First-principles data

crystal, case, method, remark, A_iso(⁶⁹Ga) [MHz], anisotropic part (A∥ − a_iso)/2 of the ⁶⁹Ga hyperfine interaction [MHz]
hexagonal GaN, "Ge_Ga–V_Ga center, charge +1, spin 3/2, about C1 symmetry, nucleus: Ga with 4 N at 1.93 to 1.94 Å, 1.93 Å from the atom with the most spin", DD-PBE0 on HSE06 geometries, the ground state is unsure; the isotropic part lacks core polarization, -33.9, -0.47